DFT results

Q: What does HSE12 give for the (100) monoclinic intermetallic HfNb2Sn surface in P21/m, No. 11 (film 4.2 angstroms in thickness) (remark: doubtful: it includes the strain energy of another functional's geometry)?
A: The surface energy is 2.13 J/m².

Q: What does r2SCAN+SOC give for neutral H in an interstitial position (H(i)) in triclinic intermetallic Nb4Ru in P-1, No. 2 (Ru-rich limit, 35-atom supercell) (remark: doubtful: it includes the strain energy of another functional's geometry)?
A: The defect formation energy is -0.14 eV.

Task: estimate the DFT (r2SCAN) result for MnFe3Ni8 in C2.
Answer: density of states within about 0.4 eV of the Fermi level 0.638 states/eV per atom, spin polarisation near the Fermi level -55.47 % and largest spin moment on one atom 3.625 μB

Task: estimate the DFT (PBEsol) result for the (101) tetragonal intermetallic Zr4TiZn surface in P4/mmm, No. 123 (film 6.0 angstroms in thickness).
Answer: density of states within about 0.2 eV of the Fermi level 1.360 states/eV per atom

Task: estimate the MACE-MPA-0 (machine-learned potential) result for In incorporated on the Ga sublattice (In(Ga)) (9-fold site) in hexagonal intermetallic SrAu6Ga4 in P-6m2, No. 187 (1 of 12 replaced).
Answer: substitution energy 0.16 eV

Task: estimate the hybrid DFT (HSE06) result for a (100) slab of intermetallic SrAu5Zn (approximately 11 Å thick, with Pt on the outermost Au sites).
Answer: work function 4.72 eV

Task: estimate the DFT (r2SCAN) result for orthorhombic vanadium tungsten germanide V2WGe6 in C222, No. 21.
Answer: density of states within about 0.4 eV of the Fermi level 0.439 states/eV per atom

Q: What does PET-MAD-S 1.6 (machine-learned potential) give for SrMo8C9 in R3m (far pair) (remark: doubtful: the cell, or its vacuum, may be too small for this result)?
A: The interaction energy of the pair (negative for attraction) is 0.169 eV.

Q: What does optB88-vdW give for a (110) slab of palladium indium antimonide Pd3In2Sb (around 12 Å in thickness, indices relative to the ordered structure's axes, outermost In exchanged for Tl)?
A: The density of states within about 0.2 eV of the Fermi level is 0.460 states/eV per atom.

Q: What does HISS give for P incorporated on the B sublattice (P(B)) in AlB2-type CrB2 (P doping level: 12.5%)?
A: The density of states within about 0.4 eV of the Fermi level is 0.215 states/eV per atom, the spin polarisation near the Fermi level is 38.23 %, the net spin moment of the cell is 11.07 μB and the largest spin moment on one atom is 2.920 μB.

Task: estimate the DFT (PBEsol) result for rhombohedral ordered Sc2SiTe0.75Se0.25 in R-3m, No. 166.
Answer: shear modulus (Hill average) 41.28 GPa, Young's modulus (Hill average) 104.8 GPa, elastic constant C11 124.3 GPa, elastic constant C12 43.64 GPa, elastic constant C13 57.07 GPa and elastic constant C33 118.5 GPa

Task: estimate the DFT (PBEsol) result for Zr2Sn in I4/mcm.
Answer: energy of formation -0.51 eV per atom

Q: What does MACE-MPA-0 (machine-learned potential) give for La substituting for K in KNbO3 in Pm (1 in 6)?
A: The substitution energy is -3.12 eV.

Q: What does r2SCAN+D3(BJ)-ATM give for a sheet of Ca3Cu2O4Br2 in I4/mmm (1 layer)?
A: The density of states within about 0.2 eV of the Fermi level is 0.139 states/eV per atom.

Task: estimate the SevenNet-0 (machine-learned potential) result for cubic barium magnesium lead oxide Ba6MgPbO2 in Fm-3m, No. 225.
Answer: transverse speed of sound in a polycrystal 1.626 km/s and elastic Debye temperature 166.1 K

Q: What does PBEsol+DMFT give for Ba2LaRhO6 in Fm-3m?
A: The largest lasting moment of a d shell in the paramagnet is 1.429 μB and the largest instantaneous moment of a d shell is 1.913 μB.

Q: What does r2SCAN+D3(BJ)-ATM give for a neutral missing Ta atom (V(Ta)) (site 2 of 3) in monoclinic Ta6Nb2CN3 in P2/m, No. 10 (calculated in a cell of 24 atoms)?
A: The density of states within about 0.4 eV of the Fermi level is 0.395 states/eV per atom.

Q: What does MACE-MPA-0 (machine-learned potential) give for monoclinic La3NOS2 in C2/m, No. 12?
A: The bulk modulus is 69 GPa.

Q: What does TM give for a neutral missing S atom (V(S)) (site 5 of 5) in monoclinic ordered W0.75Mo0.25S1.25Te0.75 in Pm, No. 6 (24 atoms per supercell, pure elements as reference) (remark: doubtful: it includes the strain energy of another functional's geometry)?
A: The defect formation energy is 3.88 eV.

Q: What does DFT (r2SCAN) give for a neutral Cu-on-Pd antisite (4-fold site) in Pd3CuO6 in Cmmm (30-atom cell)?
A: The mean outward shift of the defect site's first shell of neighbours is -0.085 Å and the largest shift of a host atom is 0.098 Å.

Task: estimate the HISS result for monoclinic barium rhodium boride Ba3Rh7B2 in C2/m, No. 12.
Answer: density of states within about 0.4 eV of the Fermi level 0.412 states/eV per atom

Task: estimate the r2SCAN+SOC result for the (100) orthorhombic ordered W0.75Mo0.25C surface in Imm2, No. 44 (film 5.8 angstroms in thickness).
Answer: work function 4.59 eV

Task: estimate the SCAN+rVV10 result for MgZn2HgTe4 in I-4.
Answer: hole mass (harmonic mean over directions) 0.204 m_e

Task: estimate the DD-RSH-CAM result for triclinic Hg2Zn5S6Se in P1, No. 1.
Answer: calculated widest gap near the Fermi level 2.205 eV and calculated gap between filled and empty levels 2.205 eV